Computed values

With DFT-LDA, we obtain for rhombohedral AuCrS₂ (R3̄m, No. 166) a max. atomic spin moment m_s of 2.709 μB.
With DFT (PBE), we obtain for LaCoCu12 (Fm-3c) a max. atomic spin moment m_s of 0.940 μB.
Calculations on tetragonal chromium orthoniobate (I4̄m2, No. 119) (+3% biaxial strain in (001), no Poisson relaxation) with revTPSS yield a max. atomic spin moment m_s of 2.824 μB.
With DFT (PBEsol), we obtain for tetragonal Ba₂NbO₆V (P4/mmm, No. 123) (-1.5% [001] uniaxial strain) (remark: doubtful) a max. atomic spin moment m_s of 1.313 μB.
With PBE+U, we obtain for orthorhombic Li₂Mn₃O₈V (Cmc2₁, No. 36) a max. atomic spin moment m_s of 3.850 μB.
Calculations on cubic perovskite BaRuO3 (Pm-3m) with HSEsol yield a max. atomic spin moment m_s of 1.266 μB.
Calculations on CaCo2Ga3Al6 (P6/mmm) with DFT (PBE) yield a max. atomic spin moment m_s of 0.000 μB.
Calculations on orthorhombic Mn₂O₈SSe (Amm2, No. 38) (antiferromagnetic order between adjacent (100) planes) with rSCAN yield a max. atomic spin moment m_s of 4.457 μB.
Calculations on Rb2Cr2Sb2O7 (C2/m) with DFT (r2SCAN) yield a max. atomic spin moment m_s of 2.680 μB.
Calculations on a sheet of VS2 (+2.4% biaxial strain in its plane) with DFT (r2SCAN) yield a max. atomic spin moment m_s of 1.189 μB.
With PBE+U, we obtain for BiMn5Co2O12 (C2/m) a max. atomic spin moment m_s of 4.000 μB.
Calculations on trigonal S₄SnV (P3m1, No. 156) ((0001) biaxial strain, ε = -2.25%) with DFT (PBEsol) yield a max. atomic spin moment m_s of 1.017 μB.
With PBE+U, we obtain for rhombohedral FeNi₆O₈ (R3̄m, No. 166) a max. atomic spin moment m_s of 3.930 μB.
Calculations on monoclinic FeLi₂MnO₄ (P2, No. 3) (-0.75% [010] uniaxial strain) with DFT (PBEsol) yield a max. atomic spin moment m_s of 3.580 μB, a total energy per atom referenced to zero strain of 0.263 meV per atom and a stress along the uniaxial loading direction (positive for tension) of -1.033 GPa.
Calculations on orthorhombic CoF₄Fe (Cmmm, No. 65) with DFT (PBE) yield a max. atomic spin moment m_s of 3.637 μB.
With LDA+U, we obtain for α-iron sesquioxide (R3̄c, No. 167) (remark: doubtful: the run may have ended in a false, metastable or unconverged electronic or spin state) a max. atomic spin moment m_s of 4.089 μB. Experiment gives it an ordered moment of 4.9 μB (α, for Fe).
With DFT (r2SCAN), we obtain for BaMn2Ga2O6 (I-42m) a max. atomic spin moment m_s of 4.490 μB.
With r2SCAN+rVV10, we obtain for tetragonal O₃PbV (P4mm, No. 99) a max. atomic spin moment m_s of 1.005 μB.
Calculations on orthorhombic F₆KNiV (Imma, No. 74) with PBE+U yield a max. atomic spin moment m_s of 1.890 μB.
Calculations on orthorhombic F₄MnNi (Cmmm, No. 65) (lattice fixed to that of FeNiF₄) with DFT (PBE) yield a max. atomic spin moment m_s of 4.402 μB.
With DFT (PBEsol), we obtain for tetragonal CaO₆Ru₂Sr (P4/mmm, No. 123) a max. atomic spin moment m_s of 1.226 μB.
Calculations on rhombohedral Cr₃NiO₇ (R3̄, No. 148) with PBE+U yield a max. atomic spin moment m_s of 2.260 μB.
With PBE+U, we obtain for orthorhombic AgMnO₆V₂ (Cmcm, No. 63) a max. atomic spin moment m_s of 4.620 μB.
With DFT (PBE), we obtain for Bi2FeAlO6 (R3) (+1.2% uniaxial strain along [1-100]) (remark: not the ground state) a max. atomic spin moment m_s of 3.929 μB, a total energy per atom referenced to zero strain of 0.419 meV per atom and a stress along the uniaxial loading direction (positive for tension) of 1.009 GPa.
With DFT (r2SCAN), we obtain for VTaO4 (Cmc21) a max. atomic spin moment m_s of 1.891 μB.
With PBE+U, we obtain for rhombohedral BaO₈Sr₂V₂ (R3̄m, No. 166) a max. atomic spin moment m_s of 0.000 μB.
With DFT (r2SCAN), we obtain for monoclinic FeNi₄O₁₆W₃ (C2, No. 5) a max. atomic spin moment m_s of 2.520 μB.
With DFT (PBE), we obtain for Lu2FeB2C2 (Ibam) a max. atomic spin moment m_s of 1.310 μB.
With PBE+U, we obtain for orthorhombic Eu₆FeNiTl (Immm, No. 71) a max. atomic spin moment m_s of 6.850 μB.
Calculations on orthorhombic NiPd (Pmmn, No. 59) (antiferromagnetic order between adjacent (110) planes) with revPBE yield a max. atomic spin moment m_s of 0.594 μB.
Calculations on Cu2FeSiTe4 (Fmm2) with PBE0 yield a max. atomic spin moment m_s of 3.396 μB.
Calculations on NiBr2 (P-3m1) with LAK yield a max. atomic spin moment m_s of 1.548 μB. Experimentally, NiBr2 (CdCl2 type, R-3m) has an ordered moment of 2 μB (for Ni).